Calculated properties

We ran G0W0 from r2SCAN on Au$_{2}$Cd$_{3}$ (P-3m1) (start: r²SCAN) and found that its lifetime of electrons at 2 eV by G0W0 is 15.8 fs, its inelastic mean free path of electrons at 2 eV by G0W0 is 18.0 nm, its lifetime of holes at 2 eV by G0W0 is 9.6 fs, its inelastic mean free path of holes at 2 eV by G0W0 is 9.6 nm and its inelastic mean free path of electrons at 5 eV by G0W0 is 4.4 nm.
When Cu$_{6}$Sn$_{5}$ (C2/c) is calculated with G0W0 from r2SCAN, the lifetime of electrons at 2 eV by G0W0 is 13.9 fs, the inelastic mean free path of electrons at 2 eV by G0W0 is 12.2 nm, the inelastic mean free path of electrons at 5 eV by G0W0 is 2.4 nm, the lifetime of holes at 2 eV by G0W0 is 15.6 fs and the inelastic mean free path of holes at 2 eV by G0W0 is 7.6 nm.
When Be$_{2}$GaN (P6$_{3}$/mmc) is calculated with G0W0 from r2SCAN, the lifetime of electrons at 2 eV by G0W0 is 7.0 fs, the inelastic mean free path of electrons at 2 eV by G0W0 is 9.7 nm, the inelastic mean free path of electrons at 5 eV by G0W0 is 1.9 nm, the lifetime of holes at 2 eV by G0W0 is 4.5 fs and the inelastic mean free path of holes at 2 eV by G0W0 is 5.4 nm.
We ran G0W0 from r2SCAN on ITe$_{4}$ (R-3m) (start: r²SCAN) and found that its lifetime of electrons at 2 eV by G0W0 is 3.6 fs, its inelastic mean free path of electrons at 2 eV by G0W0 is 2.0 nm, its lifetime of holes at 2 eV by G0W0 is 4.7 fs, its inelastic mean free path of holes at 2 eV by G0W0 is 4.2 nm and its inelastic mean free path of electrons at 5 eV by G0W0 is 4.0 nm.
When AgIn$_{3}$ (Pm-3m) (start: r²SCAN) is calculated with G0W0 from r2SCAN, the lifetime of electrons at 2 eV by G0W0 is 14.2 fs, the inelastic mean free path of electrons at 2 eV by G0W0 is 20.1 nm, the lifetime of holes at 2 eV by G0W0 is 10.3 fs, the inelastic mean free path of holes at 2 eV by G0W0 is 13.1 nm and the inelastic mean free path of electrons at 5 eV by G0W0 is 4.2 nm.
When BeIr (Pm-3m) is calculated with G0W0 from r2SCAN, the lifetime of electrons at 2 eV by G0W0 is 8.0 fs, the inelastic mean free path of electrons at 2 eV by G0W0 is 8.8 nm, the inelastic mean free path of electrons at 5 eV by G0W0 is 3.2 nm, the lifetime of holes at 2 eV by G0W0 is 2.9 fs and the inelastic mean free path of holes at 2 eV by G0W0 is 1.7 nm.
When S$_{4}$Sc$_{3}$ (R-3m) (start: r²SCAN) is calculated with G0W0 from r2SCAN, the lifetime of electrons at 2 eV by G0W0 is 2.1 fs, the inelastic mean free path of electrons at 2 eV by G0W0 is 0.4 nm and the inelastic mean free path of electrons at 5 eV by G0W0 is 0.6 nm.
We ran G0W0 from r2SCAN on N$_{3}$TiW (Imm2) and found that its lifetime of electrons at 2 eV by G0W0 is 4.0 fs, its inelastic mean free path of electrons at 2 eV by G0W0 is 1.0 nm, its inelastic mean free path of electrons at 5 eV by G0W0 is 0.4 nm, its lifetime of holes at 2 eV by G0W0 is 12.1 fs and its inelastic mean free path of holes at 2 eV by G0W0 is 3.4 nm.
When L12 Pd3Sn (Pm-3m) is calculated with G0W0 from r2SCAN, the lifetime of electrons at 2 eV by G0W0 is 14.8 fs, the inelastic mean free path of electrons at 2 eV by G0W0 is 15.8 nm, the inelastic mean free path of electrons at 5 eV by G0W0 is 2.9 nm, the lifetime of holes at 2 eV by G0W0 is 4.8 fs and the inelastic mean free path of holes at 2 eV by G0W0 is 1.0 nm.
When Cu5Te4 (P3m1) (start: r²SCAN) is calculated with G0W0 from r2SCAN, the lifetime of electrons at 2 eV by G0W0 is 11.4 fs, the inelastic mean free path of electrons at 2 eV by G0W0 is 6.1 nm, the lifetime of holes at 2 eV by G0W0 is 4.3 fs, the inelastic mean free path of holes at 2 eV by G0W0 is 0.8 nm and the inelastic mean free path of electrons at 5 eV by G0W0 is 1.6 nm.
We ran G0W0 from r2SCAN on Au$_{2}$Y (I4/mmm) and found that its lifetime of electrons at 2 eV by G0W0 is 13.2 fs, its inelastic mean free path of electrons at 2 eV by G0W0 is 6.1 nm, its inelastic mean free path of electrons at 5 eV by G0W0 is 0.8 nm, its lifetime of holes at 2 eV by G0W0 is 10.1 fs and its inelastic mean free path of holes at 2 eV by G0W0 is 6.6 nm.
When niobium dioxide (P2$_{1}$/c) (start: r²SCAN) is calculated with G0W0 from r2SCAN, the lifetime of electrons at 2 eV by G0W0 is 0.9 fs, the inelastic mean free path of electrons at 2 eV by G0W0 is 0.2 nm and the inelastic mean free path of electrons at 5 eV by G0W0 is 0.3 nm.
When B$_{4}$Sc (P4/mbm) (start: r²SCAN) is calculated with G0W0 from r2SCAN, the lifetime of electrons at 2 eV by G0W0 is 8.2 fs, the inelastic mean free path of electrons at 2 eV by G0W0 is 2.1 nm, the lifetime of holes at 2 eV by G0W0 is 16.9 fs, the inelastic mean free path of holes at 2 eV by G0W0 is 5.8 nm and the inelastic mean free path of electrons at 5 eV by G0W0 is 0.5 nm.
When CuSb$_{2}$ (Fm-3m) is calculated with G0W0 from r2SCAN, the lifetime of electrons at 2 eV by G0W0 is 10.5 fs, the inelastic mean free path of electrons at 2 eV by G0W0 is 13.8 nm, the inelastic mean free path of electrons at 5 eV by G0W0 is 2.8 nm, the lifetime of holes at 2 eV by G0W0 is 12.8 fs and the inelastic mean free path of holes at 2 eV by G0W0 is 10.5 nm.
We ran G0W0 from r2SCAN on AsIr$_{4}$Si$_{3}$ (Pm) (start: r²SCAN) and found that its lifetime of electrons at 2 eV by G0W0 is 14.6 fs, its inelastic mean free path of electrons at 2 eV by G0W0 is 5.2 nm, its lifetime of holes at 2 eV by G0W0 is 5.6 fs, its inelastic mean free path of holes at 2 eV by G0W0 is 1.5 nm and its inelastic mean free path of electrons at 5 eV by G0W0 is 1.9 nm.
We ran G0W0 from r2SCAN on In4Se3S2 (C2/m) and found that its lifetime of electrons at 2 eV by G0W0 is 4.2 fs, its inelastic mean free path of electrons at 2 eV by G0W0 is 2.3 nm, its inelastic mean free path of electrons at 5 eV by G0W0 is 1.1 nm, its lifetime of holes at 2 eV by G0W0 is 16.2 fs and its inelastic mean free path of holes at 2 eV by G0W0 is 4.5 nm.